Simulation summary

Compound  System  Theory  Remark  Bader charge of the attacked P [e]  Bader charge of the double bond's O [e]  Bader charge of the molecule's N [e]  Bader charge of the transferred H [e]
Si32P4O74 supercell representing PSG with Si/P = 8  reaction P=O + NH3 → P(NH2)-OH of one molecule with one P=O bond, at one 1.45 Å bond picked for a low transition state and for a low product, with the attacked P bonded to 4 O, and the double bond's O to 1 P, in the product  r2SCAN+rVV10  the glass is a bond-switching model  3.72  -1.43  -1.65  0.66